Calculated properties

bare CoSi2(111), ending in a Si-Co-Si trilayer, surface Si atom (bonded to 2 Co, and to 2 O of the adsorbate; 1.1 Å above the adsorbate-free surface's top heavy atom) beside reacted RuO4 (split into O3Ru (on Co and Si) and O (on Co and Si)), coverage 0.91 per nm² | r2SCAN on r2SCAN+rVV10 geometries (remark: other products may be lower) | Bader charge of Si (ground state) 1.85 e | Bader charge of Si (with the core hole, counting its charge) 1.53 e
hydroxylated monoclinic HfO2(001), with 7.6 bridging OH per nm², Si atom (bonded to 4 Cl, and to O of the surface) of intact adsorbed SiCl4, coverage 0.95 per nm² | r2SCAN on r2SCAN+rVV10 geometries | Bader charge of Si (ground state) 2.93 e | Bader charge of Si (with the core hole, counting its charge) 2.39 e | adsorbate's gain of Bader electrons with the core hole (which overstates the charge transfer) 0.31
TaN (space group P-6m2), (10-10) cleavage with Si replacing N atoms at the fracture plane, WC-type crystal split between planes 1.70 Å apart, Si at 2.95 per nm² (1 per 4 primitive cells of the plane), no net charge, one half N-terminated and the other Ta-terminated, Si found on the Ta-terminated half after relaxation | r2SCAN (remark: r2SCAN probably overstates the clean faces' magnetism) | Bader charge of Si -0.84 e | shortest Si-Ta distance 2.615 Å | height of Si above the outermost host atom 1.29 Å
bare β-Si3N4 (0001) surface, surface Si atom (bonded to 3 N, and to O of the adsorbate; 0.3 Å below the adsorbate-free surface's top heavy atom) beside reacted HCOOH (split into OH (on Si) and CHO (on N and Si)), surface concentration Γ = 0.67 nm⁻² | r2SCAN on r2SCAN+rVV10 geometries (remark: the surface is metastable, as it has a lower form; other products may be lower) | Bader charge of Si (ground state) 3.08 e | Bader charge of Si (with the core hole, counting its charge) 3.07 e
hexagonal La2O3 (space group P-3m1), complex formed by a N substitutional on O and a Si substitutional on La, charge -2, on the O site with 6 La at 2.73 Å, atom: Si with 2 O at 1.76 Å, 1 N at 1.81 Å and 4 La at 3.20 to 3.25 Å, part of the defect | r2SCAN | Bader charge of Si (ground state) 1.78 e
Si(100)-(2×1), with one Br on each dimer atom, surface Si atom (bonded to 3 Si, and to C of the adsorbate; 2.0 Å below the adsorbate-free surface's top heavy atom) beside reacted AlMe2Cl (split into CH3AlBrCl (with Br from the slab, with no bond to the surface) and CH3 (on Si)), coverage 0.85 per nm² | r2SCAN on r2SCAN+rVV10 geometries (remark: other products may be lower) | Bader charge of Si (ground state) 0.99 e | Bader charge of Si (with the core hole, counting its charge) -0.62 e
low quartz (SiO2), complex formed by a Mg substitutional on Si and a Na interstitial defect, in the q = -1 charge state | r2SCAN | Bader charge of Si (mean over 2 atoms 4.1 Å from the defect's centre) 3.24 e | Bader charge of O (one atom 4.4 Å from the defect's centre) -1.63 e
Ge, complex formed by Si at a substitutional site and a Li interstitial defect, at the measured lattice, charge +1, atom: Si with 4 Ge at 2.41 to 2.45 Å and 1 Li at 2.86 Å, part of the defect | r2SCAN | Bader charge of Si (ground state) 0.25 e
hydroxylated (0001) slab of wurtzite ZnO (bridging OH: 5.6 nm⁻²), Si atom (bonded to 2 H and 2 Cl, and to O of the surface) of intact adsorbed SiH2Cl2, surface concentration Γ = 0.92 nm⁻² | r2SCAN on r2SCAN+rVV10 geometries (remark: the slab has an unscreened polarization field; at best metastable, as a reacted form is lower; a bond of the surface opens) | Bader charge of Si (ground state) 2.80 e | Bader charge of Si (with the core hole, counting its charge) 2.10 e | adsorbate's gain of Bader electrons with the core hole (which overstates the charge transfer) 0.32
bare anatase TiO2(101), Si atom (bonded to H and 3 N) of intact adsorbed SiH(NMe2)3, coverage 0.86 per nm² | r2SCAN on r2SCAN+rVV10 geometries (remark: at best metastable, as a reacted form is lower) | Bader charge of Si (ground state) 2.93 e | Bader charge of Si (with the core hole, counting its charge) 2.59 e | adsorbate's gain of Bader electrons with the core hole (which overstates the charge transfer) 0.16
4H-SiC (space group P63mc), Ga on Si's site next to N on C's site, 4H polytype, charge 0, on the Si site with 4 C at 1.89 to 1.90 Å and the C site with 4 Si at 1.88 to 1.90 Å | r2SCAN | Bader charge of Si (mean over 3 atoms 2.4 Å from the defect's centre) 2.83 e | Bader charge of C (mean over 3 atoms 2.5 Å from the defect's centre) -2.54 e | Bader charge of C (mean over 2 atoms 3.2 Å from the defect's centre) -2.77 e | Bader charge of Si (mean over 2 atoms 3.2 Å from the defect's centre) 2.78 e | Bader charge of C (mean over 3 atoms 3.8 Å from the defect's centre) -2.78 e | Bader charge of Si (mean over 3 atoms 3.9 Å from the defect's centre) 2.78 e
bare Al(111), Si atom (bonded to 4 O) of intact adsorbed Si(OEt)4, coverage 0.91 per nm² | r2SCAN on r2SCAN+rVV10 geometries (remark: the hole is probably overscreened in this small cell) | Bader charge of Si (with the core hole, counting its charge) 3.34 e | adsorbate's gain of Bader electrons with the core hole (which overstates the charge transfer) 0.41
Ru(0001) surface with a 1/4 ML p(2×2) oxygen adlayer in hcp hollow sites, Si atom (in a molecule with no bond to the surface; bonded to O and 3 C) of intact adsorbed SiMe3(OMe), surface concentration Γ = 0.99 nm⁻² | r2SCAN on r2SCAN+rVV10 geometries | Bader charge of Si (ground state) 2.88 e
AlN(10-10), with one NH2 on each top Al and one H on each top N, Si atom (in Cl3Si; bonded to 3 Cl, and to 2 N of the surface) of the adsorbed product of the step N-H* + SiCl4 → N-SiCl3* + HCl, coverage 1.08 per nm² | r2SCAN on r2SCAN+rVV10 geometries (remark: the product may have lower forms) | Bader charge of Si (ground state) 2.94 e | Bader charge of Si (with the core hole, counting its charge) 2.40 e | adsorbate's gain of Bader electrons with the core hole (which overstates the charge transfer) 0.54
hydrogen-passivated Si0.5Ge0.5(100)-2×1 surface (one H on each dimer atom), surface Si atom (bonded to 2 Si and Ge, and to Zn of the adsorbate; level with the adsorbate-free surface's top heavy atom) beside the adsorbed product of the step Si-H* + ZnEt2 → Si-ZnEt* + C2H6, surface concentration Γ = 0.82 nm⁻² | r2SCAN on r2SCAN+rVV10 geometries (remark: one random arrangement of the alloy; the product may have lower forms) | Bader charge of Si (ground state) 0.09 e | Bader charge of Si (with the core hole, counting its charge) -1.09 e
bare β-Ga2O3 (010) surface, Si atom (in Cl2HSi; bonded to H and 2 Cl, and to O of the surface) of reacted SiHCl3 (split into Cl2HSi (on Ga and O) and Cl (on Ga)), surface concentration Γ = 0.73 nm⁻² | r2SCAN on r2SCAN+rVV10 geometries (remark: the surface is metastable, as it has a lower form; other products may be lower) | Bader charge of Si (ground state) 2.90 e | Bader charge of Si (with the core hole, counting its charge) 2.47 e | adsorbate's gain of Bader electrons with the core hole (which overstates the charge transfer) 0.33
bare MgO(100), Si atom (in a molecule with no bond to the surface; bonded to N and 3 C; one of 2 alike) of intact adsorbed SiMe3(NHSiMe3), coverage 0.71 per nm² | r2SCAN on r2SCAN+rVV10 geometries | Bader charge of Si (ground state) 2.87 e | Bader charge of Si (with the core hole, counting its charge) 2.15 e | adsorbate's gain of Bader electrons with the core hole (which overstates the charge transfer) 0.08
bare NiSi(010), in the setting Pnma, whose b is the shortest axis, surface Si atom (bonded to 4 Ni and Si, and to Ga of the adsorbate; 0.2 Å above the adsorbate-free surface's top heavy atom) beside intact adsorbed GaCl3, coverage 0.89 per nm² | r2SCAN on r2SCAN+rVV10 geometries (remark: the thin slab distorts; the surface is metastable, as it has a lower form; partly dissociated, with a bond stretched by over 18%; at best metastable, as a reacted form is lower) | Bader charge of Si (ground state) 0.23 e | Bader charge of Si (with the core hole, counting its charge) -0.59 e
bare monoclinic ZrO2(001), Si atom (in C3H9Si; bonded to 3 C, and to O of the surface) of reacted SiMe3Cl (split into C3H9Si (on O) and Cl (on Zr)), coverage 0.93 per nm² | r2SCAN on r2SCAN+rVV10 geometries (remark: the surface is metastable, as it has a lower form; other products may be lower) | Bader charge of Si (ground state) 2.89 e | Bader charge of Si (with the core hole, counting its charge) 2.20 e | adsorbate's gain of Bader electrons with the core hole (which overstates the charge transfer) 0.26